Relaxed structures from a DFT study of these cases:
- Si on Ga's site with added H near the interface of amorphous Al2O3 on β-Ga2O3(-201)
- Si on Ga's site near the interface of amorphous Al2O3 on β-Ga2O3(-201)

They can include metastable forms and reference structures, such as a clean host or a free molecule. Learned potentials proposed many of the starting structures, and made any amorphous part.

A periodic cell (Al48Ga59O162Si, net moment 1 μB), relaxed in HSE06:
270
Lattice="10.5862 0 0 0.3246 10.5813 0 0 0 25.3893" pbc="T T T"
Al 0.46 9.932 0.025
Ga 5.966 8.684 0.11
Ga 3.671 6.654 0.215
Ga 7.831 0.146 0.42
Ga 9.871 2.249 0.351
Ga 1.683 4.231 0.438
O 3.371 4.852 0.808
O 5.443 6.942 0.761
O 7.605 9.076 1.015
O 0.984 2.663 1.069
O 0.399 5.514 1.06
O 4.761 9.952 1.095
O 9.591 0.465 1.167
O 3.881 1.905 1.235
O 6.205 4.013 1.154
O 8.392 6.133 1.16
O 6.649 1.433 1.253
O 2.609 7.69 1.284
O 10.487 8.493 1.309
O 1.843 10.424 1.314
O 8.813 3.383 1.409
Ga 6.449 5.888 2.007
Ga 4.335 3.76 2.079
Ga 2.071 1.599 2.229
Ga 1.037 7.188 2.246
Ga 8.686 8.027 2.18
Ga 3.213 9.274 2.159
Ga 5.064 0.792 2.413
Ga 7.266 2.9 2.477
Ga 9.375 4.946 2.476
Ga 10.84 10.108 2.626
O 2.755 3.214 3.148
O 4.933 5.313 3.107
O 7.111 7.365 3.136
O 3.313 0.382 3.296
O 5.502 2.522 3.333
O 9.894 6.715 3.258
O 7.665 4.636 3.36
O 2.071 6.031 3.432
O 4.284 8.186 3.419
O 1.482 8.83 3.409
O 9.248 9.454 3.441
O 0.617 1.08 3.476
O 6.45 10.255 3.509
O 8.32 1.766 3.599
O 10.519 3.929 3.571
Ga 3.784 6.492 3.957
Ga 5.984 8.534 4.014
Ga 1.657 4.357 4.07
Ga 7.788 0.103 4.158
Ga 10.003 2.265 4.152
Ga 9.765 6.875 5.132
Ga 3.199 0.509 5.155
Ga 5.381 2.639 5.195
Ga 7.566 4.764 5.211
Ga 1.389 8.944 5.25
O 4.894 0.952 5.729
O 9.27 5.205 5.74
O 7.075 3.079 5.756
O 0.857 7.273 5.755
O 3.071 9.424 5.764
O 1.504 4.477 5.942
O 3.679 6.592 5.872
O 5.869 8.698 5.905
O 7.691 0.251 6.001
O 2.074 1.691 5.993
O 9.878 2.383 6.002
O 4.235 3.824 5.974
O 6.424 5.95 5.979
O 8.629 8.043 5.975
O 10.806 10.153 5.999
Ga 4.112 8.338 6.94
Ga 0.507 1.121 6.992
Ga 8.107 2.026 7.014
Ga 2.683 3.239 6.984
Ga 10.295 4.137 6.992
Ga 4.86 5.373 6.959
Ga 1.913 6.219 6.956
Ga 7.064 7.486 6.967
Ga 9.245 9.585 6.991
Ga 6.259 10.477 6.98
O 9.317 0.776 8.008
O 6.546 1.441 8.014
O 0.922 2.893 8.001
O 8.734 3.572 8.022
O 3.104 5.025 8.017
O 0.365 5.654 8.03
O 5.275 7.128 8.007
O 2.549 7.757 7.975
O 7.467 9.226 7.997
O 4.72 9.874 8.007
O 5.893 4.319 8.243
O 1.531 0.048 8.264
O 3.71 2.191 8.256
O 8.083 6.436 8.258
O 10.287 8.534 8.263
Ga 3.238 0.495 8.765
Ga 5.405 2.641 8.799
Ga 7.581 4.761 8.812
Ga 9.787 6.85 8.79
Ga 1.413 8.929 8.789
Ga 0.795 3.043 9.848
Ga 7.351 9.358 9.848
Ga 9.194 0.913 9.854
Ga 2.99 5.183 9.879
Ga 5.141 7.247 9.866
O 0.31 1.353 10.413
O 2.473 3.511 10.449
O 9.046 9.805 10.42
O 4.683 5.577 10.459
O 6.822 7.705 10.465
O 8.039 2.107 10.648
O 10.23 4.245 10.642
O 6.178 10.555 10.62
O 3.108 0.584 10.653
O 5.286 2.763 10.678
O 7.483 4.904 10.695
O 9.714 7.001 10.681
O 1.371 8.97 10.7
O 1.941 6.454 10.818
O 3.889 8.329 10.773
Ga 1.353 0.288 11.624
Ga 6.479 1.521 11.646
Ga 4.649 9.982 11.631
Ga 3.536 2.43 11.68
Ga 8.667 3.653 11.656
Ga 5.705 4.526 11.727
Ga 0.256 5.757 11.685
Ga 7.875 6.632 11.727
Si 2.436 7.895 11.727
Ga 10.081 8.736 11.657
O 1.993 1.793 12.649
O 10.705 10.289 12.597
O 4.712 1.165 12.722
O 6.931 3.306 12.749
O 4.115 3.99 12.68
O 6.293 6.085 12.721
O 8.549 8.17 12.679
O 2.808 9.453 12.672
O 7.518 0.442 12.836
O 9.716 2.582 12.833
O 9.132 5.447 12.782
O 0.848 7.601 12.771
O 5.677 8.926 12.838
O 1.285 4.686 12.856
O 3.384 6.929 12.904
Ga 9.216 0.902 13.339
Ga 0.823 2.998 13.389
Ga 2.944 5.184 13.443
Ga 7.372 9.349 13.418
Ga 5.127 7.295 13.456
Al 4.662 1.213 14.528
Al 6.891 3.385 14.546
Al 2.782 9.712 14.452
Al 9.141 5.512 14.602
Al 0.59 7.662 14.613
O 4.433 10.152 14.922
O 6.292 1.762 14.992
O 1.293 0.246 15.127
O 8.552 3.889 15.07
O 0.196 5.997 15.097
O 9.084 0.98 15.175
O 0.741 2.915 15.213
O 5.668 4.534 15.213
O 2.884 5.075 15.25
O 2.177 8.232 15.199
O 8.01 6.688 15.317
O 5.321 7.379 15.299
O 7.261 9.49 15.255
O 3.523 2.316 15.359
O 9.991 8.762 15.39
Al 6.429 6.08 15.914
Al 1.851 1.711 16.001
Al 7.304 0.683 16.11
Al 4.061 3.91 16.095
Al 9.645 2.744 16.204
Al 5.557 9.058 16.166
Al 10.492 10.364 16.172
Al 1.369 5.174 16.448
Al 8.453 8.3 16.423
O 5.628 0.136 17.038
O 7.968 2.273 17.038
Al 2.333 8.323 17.008
O 0.105 1.383 17.11
O 10.493 4.185 17.176
O 8.714 10.214 17.229
O 1.486 6.793 17.349
O 6.74 8.085 17.332
O 3.948 9.059 17.258
O 2.669 4.204 17.416
O 6.92 5.259 17.387
O 1.03 9.479 17.447
O 2.595 1.038 17.538
O 5.094 3.521 17.662
O 9.299 7.198 17.701
Al 4.087 0.148 17.911
Al 6.971 3.407 18.074
Al 1.066 0.444 18.284
Al 8.197 5.948 18.357
Al 3.816 4.123 18.724
Al 0.31 7.413 18.694
Al 7.789 0.532 18.823
Al 10.214 4.11 18.909
O 8.462 4.257 18.957
Al 6.623 8.269 19.11
O 6.624 1.913 19.151
O 10.691 5.747 19.556
O 2.11 7.919 19.599
O 4.365 0.446 19.656
O 4.167 5.568 19.661
O 7.475 6.805 19.718
O 4.92 8.344 19.704
O 7.546 9.628 19.699
O 0.457 2.877 19.848
O 1.16 0.181 19.95
O 9.139 0.686 19.886
O 10.302 8.586 19.917
O 3.475 2.942 19.989
Al 3.606 7.183 20.116
Al 5.214 2.069 20.271
Al 1.929 3.068 20.815
Al 1.23 9.111 20.837
Al 4.412 9.716 20.788
Al 10.518 1.275 20.906
Al 9.057 9.603 20.869
O 5.801 3.717 20.961
Al 5.021 5.297 21.339
Al 0.314 5.814 21.307
Al 7.979 6.493 21.394
O 1.655 4.655 21.663
O 9.228 5.231 21.83
O 4.088 6.863 21.794
O 2.912 9.425 21.755
O 8.645 8.027 21.917
O 10.596 10.238 21.911
O 5.403 1.471 21.963
O 1.558 1.827 21.95
O 0.903 7.316 21.99
O 6.4 6.238 22.069
O 5.542 9.32 22.071
O 9.486 2.205 22.235
O 8.142 10.539 22.318
Al 6.157 0.066 22.744
Al 5.599 3.129 22.758
O 4.278 4.402 22.755
Al 5.479 7.648 22.818
Al 8.879 3.729 22.901
Al 9.258 0.642 23.217
Al 2.639 4.755 23.165
O 7.182 3.688 23.485
Al 3.1 9.409 23.549
Al 1.726 1.718 23.675
Al 0.976 7.368 23.724
Al 8.624 8.293 23.666
O 6.914 7.969 23.976
O 3.046 0.531 24.092
O 2.046 3.406 24.142
O 2.194 6.134 24.201
O 9.863 7.039 24.231
O 4.265 8.162 24.173
O 1.524 8.948 24.253
O 0.231 1.022 24.353
O 5.264 2.409 24.4
O 9.737 4.152 24.403
O 9.415 9.723 24.396
O 6.186 10.494 24.492
O 8.257 1.665 24.675
Al 4.482 0.964 25.143
Al 6.811 2.867 25.146
Al 9.583 5.658 25.295

A periodic cell (Al48Ga59HO162Si, charge +3, net moment 1 μB), relaxed in r2SCAN:
271
Lattice="10.5862 0 0 0.3246 10.5813 0 0 0 25.3893" pbc="T T T"
Al 0.445 9.937 0.026
Ga 5.953 8.681 0.133
Ga 3.664 6.662 0.218
Ga 9.866 2.258 0.343
Ga 7.808 0.145 0.421
Ga 1.682 4.23 0.455
O 3.366 4.861 0.825
O 5.429 6.948 0.796
O 7.595 9.073 1.035
O 0.973 2.665 1.087
O 0.387 5.507 1.081
O 4.754 9.957 1.105
O 9.576 0.469 1.169
O 3.873 1.915 1.245
O 6.196 4.02 1.169
O 8.377 6.13 1.166
O 6.644 1.438 1.266
O 2.598 7.695 1.286
O 10.474 8.493 1.306
O 1.835 10.433 1.312
O 8.803 3.385 1.409
Ga 6.449 5.884 2.015
Ga 4.334 3.762 2.084
Ga 2.069 1.601 2.232
Ga 1.027 7.186 2.236
Ga 8.682 8.024 2.185
Ga 3.202 9.279 2.158
Ga 5.064 0.793 2.417
Ga 7.265 2.897 2.484
Ga 9.377 4.943 2.478
Ga 10.831 10.116 2.623
O 4.938 5.305 3.137
O 2.76 3.209 3.174
O 7.117 7.356 3.166
O 3.311 0.385 3.3
O 5.502 2.52 3.345
O 9.889 6.716 3.261
O 7.669 4.633 3.37
O 2.056 6.041 3.443
O 4.272 8.201 3.432
O 1.48 8.835 3.404
O 0.623 1.073 3.499
O 9.255 9.445 3.464
O 6.443 10.263 3.527
O 8.313 1.774 3.621
O 10.509 3.936 3.59
Ga 3.777 6.498 3.93
Ga 5.981 8.537 4.002
Ga 1.652 4.359 4.062
Ga 7.79 0.102 4.156
Ga 10.004 2.263 4.15
Ga 3.192 0.521 5.143
Ga 9.759 6.889 5.119
Ga 5.385 2.636 5.192
Ga 7.577 4.766 5.208
Ga 1.375 8.966 5.231
O 4.879 0.961 5.759
O 7.061 3.101 5.795
O 9.269 5.229 5.768
O 0.842 7.3 5.767
O 3.051 9.446 5.779
O 1.503 4.491 5.944
O 3.675 6.601 5.862
O 5.862 8.706 5.907
O 7.684 0.264 6.007
O 2.068 1.703 5.988
O 9.873 2.399 6.009
O 4.24 3.824 5.98
O 6.433 5.953 5.983
O 8.627 8.058 5.97
O 10.798 10.17 5.998
Ga 4.868 5.374 6.925
Ga 1.915 6.235 6.911
Ga 7.076 7.493 6.948
Ga 4.108 8.346 6.896
Ga 0.504 1.133 6.984
Ga 8.111 2.031 7.008
Ga 2.684 3.236 6.966
Ga 10.299 4.147 6.987
Ga 9.243 9.596 6.984
Ga 6.258 10.482 6.976
O 9.319 0.786 8.007
O 6.551 1.449 8.032
O 0.925 2.903 7.998
O 8.736 3.578 8.04
O 3.116 5.038 7.983
O 5.273 7.126 7.975
O 2.566 7.749 7.988
O 7.468 9.232 7.992
O 4.73 9.85 8.037
O 0.401 5.654 8.061
O 1.533 0.064 8.262
O 3.708 2.203 8.263
O 5.844 4.383 8.321
O 8.084 6.45 8.264
O 10.284 8.544 8.261
Ga 3.245 0.499 8.752
Ga 5.407 2.658 8.786
Ga 7.579 4.772 8.802
Ga 9.796 6.854 8.777
Ga 1.415 8.94 8.758
Ga 9.189 0.936 9.843
Ga 0.779 3.053 9.837
Ga 2.841 5.22 9.774
Ga 5.128 7.409 9.765
Ga 7.36 9.387 9.835
O 0.303 1.371 10.411
O 2.461 3.551 10.424
O 6.801 7.732 10.441
O 9.045 9.829 10.415
O 3.11 0.62 10.643
O 8.038 2.13 10.641
O 10.224 4.27 10.624
O 4.545 5.735 10.552
O 6.172 10.576 10.599
O 5.303 2.805 10.678
O 7.459 4.907 10.697
O 9.697 7.016 10.672
O 3.868 8.387 10.724
O 1.357 9.006 10.68
O 1.902 6.494 10.765
H 4.176 6.124 11.391
Ga 1.352 0.318 11.612
Ga 6.494 1.513 11.637
Ga 3.537 2.454 11.648
Ga 10.07 8.759 11.639
Ga 4.649 10.018 11.637
Ga 8.693 3.662 11.658
Ga 0.24 5.777 11.69
Ga 7.87 6.647 11.701
Si 2.402 7.944 11.696
Ga 5.797 4.45 11.784
O 2.009 1.817 12.635
O 4.132 4.023 12.642
O 10.72 10.292 12.595
O 4.727 1.184 12.7
O 6.274 6.091 12.68
O 0.877 7.606 12.75
O 8.548 8.173 12.664
O 2.826 9.458 12.661
O 7.531 0.442 12.822
O 9.736 2.586 12.823
O 6.973 3.292 12.78
O 1.3 4.699 12.831
O 9.13 5.451 12.77
O 3.449 6.881 12.769
O 5.682 8.932 12.82
Ga 9.229 0.907 13.335
Ga 0.835 3.013 13.392
Ga 7.38 9.354 13.418
Ga 2.946 5.176 13.464
Ga 5.151 7.312 13.479
Al 2.81 9.733 14.449
Al 4.681 1.233 14.508
Al 6.925 3.386 14.589
Al 9.156 5.522 14.602
Al 0.616 7.666 14.606
O 4.467 10.172 14.921
O 6.311 1.759 14.987
O 1.319 0.27 15.116
O 8.587 3.895 15.078
O 0.218 6 15.08
O 9.098 0.977 15.168
O 0.768 2.952 15.216
O 5.692 4.546 15.217
O 2.217 8.232 15.169
O 3.546 2.342 15.331
O 2.919 5.111 15.256
O 8.018 6.7 15.304
O 5.32 7.387 15.303
O 7.276 9.496 15.252
O 10.017 8.767 15.375
Al 6.445 6.1 15.944
Al 1.887 1.744 15.991
Al 7.341 0.688 16.084
Al 4.094 3.919 16.098
Al 9.667 2.767 16.224
Al 5.58 9.067 16.175
Al 10.529 10.369 16.152
Al 8.481 8.289 16.417
Al 1.381 5.175 16.451
O 7.975 2.271 17.036
Al 2.368 8.319 16.988
O 5.693 0.136 17.088
O 0.123 1.395 17.104
O 10.506 4.199 17.192
O 3.973 9.076 17.25
O 8.74 10.2 17.228
O 1.512 6.796 17.342
O 6.746 8.064 17.326
O 2.686 4.183 17.398
O 6.951 5.253 17.396
O 1.067 9.486 17.435
O 2.635 1.06 17.53
O 5.12 3.498 17.679
O 9.32 7.198 17.695
Al 4.119 0.161 17.919
Al 6.997 3.409 18.097
Al 1.11 0.461 18.256
Al 8.23 5.94 18.375
Al 3.822 4.113 18.723
Al 0.329 7.426 18.689
Al 7.709 0.462 18.755
Al 10.232 4.117 18.928
O 8.478 4.242 18.981
Al 6.603 8.236 19.114
O 6.66 1.887 19.188
O 10.686 5.771 19.565
O 2.066 7.927 19.615
O 4.368 0.447 19.666
O 4.15 5.569 19.651
O 7.487 6.796 19.727
O 4.901 8.337 19.703
O 7.543 9.601 19.707
O 1.062 0.199 19.932
O 9.123 0.739 19.86
O 0.469 2.886 19.874
O 10.252 8.632 19.907
O 3.478 2.936 19.994
Al 3.575 7.179 20.118
Al 5.21 2.071 20.291
Al 1.948 3.096 20.837
Al 4.41 9.711 20.798
Al 1.2 9.099 20.88
Al 8.994 9.534 20.947
Al 10.568 1.315 20.969
O 5.805 3.72 20.952
Al 5.005 5.297 21.333
Al 0.307 5.824 21.321
Al 7.96 6.472 21.411
O 1.653 4.677 21.68
O 2.887 9.453 21.749
O 9.226 5.231 21.84
O 4.056 6.864 21.798
O 10.561 10.249 21.904
O 5.379 1.476 21.979
O 1.559 1.831 21.96
O 0.866 7.358 21.986
O 8.621 8.01 21.958
O 6.376 6.236 22.073
O 5.532 9.311 22.086
O 9.461 2.203 22.205
O 8.117 10.57 22.278
O 4.269 4.397 22.748
Al 6.135 0.07 22.756
Al 5.591 3.136 22.771
Al 5.457 7.636 22.837
Al 8.868 3.736 22.902
Al 9.224 0.643 23.231
Al 2.639 4.765 23.186
O 7.176 3.705 23.491
Al 3.087 9.415 23.557
Al 1.73 1.722 23.698
Al 0.963 7.375 23.736
Al 8.603 8.247 23.727
O 6.89 7.945 24.004
O 3.045 0.532 24.102
O 2.049 3.409 24.157
O 2.178 6.143 24.21
O 9.857 7.015 24.245
O 4.245 8.16 24.187
O 1.503 8.961 24.248
O 0.214 1.028 24.343
O 5.258 2.418 24.413
O 9.745 4.122 24.408
O 9.384 9.716 24.388
O 6.194 10.495 24.508
O 8.242 1.662 24.662
Al 4.478 0.971 25.152
Al 6.805 2.881 25.154
Al 9.573 5.631 25.306

A periodic cell (Al48Ga59HO162Si, charge +4), relaxed in r2SCAN:
271
Lattice="10.5862 0 0 0.3246 10.5813 0 0 0 25.3893" pbc="T T T"
Al 0.456 9.941 0.034
Ga 5.953 8.691 0.137
Ga 3.667 6.668 0.21
Ga 7.825 0.153 0.438
Ga 9.875 2.263 0.351
Ga 1.685 4.238 0.455
O 3.376 4.865 0.816
O 5.443 6.948 0.78
O 7.6 9.075 1.029
O 0.98 2.673 1.087
O 0.394 5.52 1.075
O 4.756 9.966 1.099
O 9.587 0.476 1.177
O 3.877 1.922 1.244
O 6.203 4.024 1.161
O 8.381 6.139 1.167
O 6.65 1.443 1.268
O 2.605 7.703 1.282
O 10.482 8.499 1.305
O 1.842 10.438 1.313
O 8.808 3.393 1.412
Ga 6.466 5.886 2.014
Ga 4.336 3.767 2.088
Ga 2.071 1.611 2.241
Ga 1.033 7.192 2.244
Ga 8.691 8.03 2.192
Ga 3.203 9.287 2.173
Ga 5.069 0.804 2.429
Ga 7.268 2.904 2.496
Ga 9.382 4.954 2.486
Ga 10.837 10.123 2.635
O 4.937 5.322 3.12
O 2.761 3.222 3.166
O 7.113 7.369 3.153
O 3.316 0.393 3.299
O 5.502 2.534 3.345
O 9.892 6.724 3.262
O 7.666 4.645 3.368
O 2.066 6.043 3.434
O 4.28 8.203 3.422
O 1.487 8.84 3.404
O 0.628 1.083 3.497
O 9.255 9.453 3.458
O 6.453 10.265 3.516
O 8.323 1.776 3.615
O 10.515 3.938 3.583
Ga 3.779 6.508 3.945
Ga 5.983 8.546 4.015
Ga 1.654 4.367 4.071
Ga 7.794 0.108 4.165
Ga 10.009 2.271 4.162
Ga 9.761 6.89 5.129
Ga 3.193 0.525 5.152
Ga 5.386 2.639 5.203
Ga 7.578 4.769 5.216
Ga 1.378 8.968 5.24
O 4.887 0.958 5.747
O 7.068 3.098 5.784
O 9.274 5.225 5.759
O 0.849 7.295 5.756
O 3.059 9.443 5.767
O 1.503 4.494 5.945
O 3.677 6.604 5.862
O 5.863 8.709 5.907
O 7.684 0.267 6.009
O 2.065 1.709 5.982
O 9.873 2.401 6.013
O 4.237 3.83 5.973
O 6.428 5.958 5.974
O 8.623 8.062 5.961
O 10.795 10.174 5.99
Ga 4.867 5.377 6.931
Ga 1.912 6.236 6.92
Ga 4.106 8.35 6.905
Ga 0.504 1.134 6.99
Ga 8.11 2.033 7.016
Ga 2.682 3.239 6.971
Ga 10.297 4.148 6.997
Ga 7.075 7.495 6.953
Ga 9.243 9.598 6.989
Ga 6.258 10.485 6.984
O 9.318 0.784 8.007
O 6.548 1.453 8.028
O 0.925 2.903 7.999
O 8.732 3.581 8.036
O 3.115 5.038 7.984
O 5.272 7.127 7.974
O 2.562 7.753 7.981
O 7.466 9.232 7.992
O 4.727 9.855 8.032
O 0.397 5.656 8.057
O 1.535 0.061 8.254
O 3.71 2.201 8.255
O 5.845 4.381 8.315
O 8.084 6.446 8.255
O 10.284 8.54 8.253
Ga 3.243 0.5 8.757
Ga 5.405 2.658 8.792
Ga 7.577 4.772 8.807
Ga 9.792 6.854 8.783
Ga 1.412 8.94 8.762
Ga 9.189 0.93 9.847
Ga 0.779 3.046 9.843
Ga 2.841 5.211 9.778
Ga 5.128 7.401 9.769
Ga 7.358 9.38 9.839
O 0.304 1.363 10.409
O 2.462 3.542 10.424
O 6.802 7.723 10.439
O 9.045 9.821 10.413
O 3.108 0.617 10.644
O 8.036 2.125 10.639
O 10.221 4.265 10.622
O 4.544 5.728 10.553
O 6.17 10.571 10.596
O 5.3 2.8 10.679
O 7.456 4.903 10.698
O 9.692 7.01 10.674
O 3.864 8.382 10.719
O 1.352 9.001 10.678
O 1.899 6.488 10.76
H 4.174 6.118 11.392
Ga 1.348 0.312 11.616
Ga 6.492 1.507 11.636
Ga 10.067 8.753 11.642
Ga 4.646 10.013 11.635
Ga 3.535 2.446 11.654
Ga 8.691 3.655 11.658
Ga 0.236 5.769 11.691
Ga 7.867 6.639 11.706
Si 2.399 7.937 11.69
Ga 5.793 4.445 11.785
O 2.007 1.807 12.641
O 4.13 4.016 12.645
O 10.716 10.286 12.598
O 4.725 1.177 12.703
O 6.272 6.084 12.684
O 0.871 7.595 12.745
O 8.545 8.165 12.666
O 2.82 9.45 12.656
O 7.528 0.438 12.822
O 9.733 2.582 12.826
O 6.97 3.284 12.777
O 1.295 4.691 12.831
O 9.126 5.439 12.775
O 3.445 6.873 12.765
O 5.677 8.926 12.816
Ga 9.225 0.903 13.338
Ga 0.832 3.005 13.395
Ga 7.375 9.35 13.412
Ga 2.941 5.17 13.459
Ga 5.145 7.307 13.475
Al 2.801 9.721 14.442
Al 4.678 1.219 14.512
Al 6.916 3.375 14.58
Al 9.15 5.504 14.607
Al 0.605 7.654 14.596
O 4.457 10.158 14.918
O 6.307 1.752 14.995
O 1.309 0.248 15.127
O 8.573 3.877 15.095
O 0.212 5.989 15.083
O 9.091 0.979 15.173
O 0.764 2.935 15.22
O 5.684 4.533 15.219
O 2.209 8.217 15.16
O 7.268 9.488 15.247
O 3.541 2.324 15.339
O 2.909 5.095 15.252
O 8.015 6.686 15.311
O 5.313 7.377 15.301
O 10.01 8.755 15.369
Al 6.436 6.09 15.935
Al 1.879 1.723 15.995
Al 7.327 0.668 16.087
Al 4.084 3.906 16.088
Al 9.664 2.74 16.222
Al 5.572 9.058 16.167
Al 10.51 10.355 16.157
Al 1.375 5.16 16.439
Al 8.475 8.287 16.411
Al 2.364 8.306 16.968
O 5.675 0.131 17.076
O 0.116 1.373 17.111
O 7.977 2.236 17.079
O 10.501 4.185 17.187
O 3.965 9.062 17.25
O 8.742 10.184 17.217
O 1.521 6.78 17.341
O 6.746 8.063 17.322
O 2.685 4.178 17.4
O 6.938 5.251 17.397
O 2.62 1.043 17.538
O 1.049 9.452 17.452
O 5.12 3.494 17.683
O 9.323 7.199 17.699
Al 4.109 0.149 17.913
Al 6.993 3.419 18.089
Al 1.097 0.435 18.263
Al 8.216 5.951 18.369
Al 3.82 4.117 18.721
Al 0.345 7.414 18.671
Al 7.769 0.512 18.757
Al 10.222 4.115 18.919
O 8.469 4.254 18.983
Al 6.611 8.265 19.102
O 6.637 1.908 19.193
O 10.691 5.766 19.56
O 2.064 7.912 19.627
O 4.358 0.45 19.665
O 4.166 5.568 19.655
O 7.482 6.816 19.724
O 4.904 8.345 19.7
O 7.538 9.634 19.692
O 1.1 0.174 19.947
O 9.124 0.712 19.878
O 0.458 2.88 19.865
O 10.26 8.615 19.92
O 3.477 2.945 20.002
Al 3.586 7.18 20.101
Al 5.183 2.061 20.285
Al 1.933 3.092 20.827
Al 4.409 9.712 20.794
Al 10.531 1.304 20.925
Al 1.219 9.094 20.896
Al 8.995 9.617 20.908
O 5.798 3.718 20.959
Al 5.015 5.312 21.334
Al 0.315 5.827 21.311
Al 7.97 6.503 21.4
O 1.655 4.676 21.677
O 9.227 5.255 21.844
O 4.071 6.874 21.791
O 2.898 9.444 21.761
O 8.623 8.056 21.937
O 10.568 10.252 21.913
O 5.369 1.483 21.983
O 1.54 1.83 21.953
O 0.871 7.364 21.985
O 6.391 6.246 22.082
O 5.539 9.319 22.08
O 9.47 2.218 22.22
O 7.797 0.014 22.3
Al 6.134 0.079 22.751
Al 5.591 3.136 22.772
O 4.28 4.405 22.753
Al 5.461 7.65 22.83
Al 8.871 3.756 22.902
Al 9.242 0.653 23.24
Al 2.641 4.764 23.181
O 7.175 3.693 23.491
Al 3.091 9.418 23.563
Al 1.729 1.723 23.691
Al 0.968 7.379 23.736
Al 8.624 8.275 23.711
O 6.904 7.974 23.992
O 3.044 0.537 24.101
O 2.051 3.41 24.154
O 2.187 6.148 24.202
O 9.859 7.029 24.238
O 4.258 8.166 24.188
O 0.219 1.035 24.35
O 1.51 8.963 24.254
O 5.262 2.406 24.42
O 9.738 4.136 24.413
O 9.395 9.73 24.398
O 6.191 10.509 24.504
O 8.252 1.672 24.675
Al 4.465 0.958 25.168
Al 6.818 2.876 25.169
Al 9.577 5.65 25.307
